First-principles data

Pd9V2Mg (space group P4/mmm) was studied in r²SCAN, where its volume equals 14.7 Å³/atom.

CaMgRh4 (space group F-43m) was studied in r²SCAN, where its volume equals 16.7 Å³/atom.

YbYCl6 (space group C2) was studied in r²SCAN+rVV10, where its volume equals 29.1 Å³/atom.

Ga5Rh6Mn (space group Cmmm) was studied in r²SCAN, where its volume equals 13.6 Å³/atom.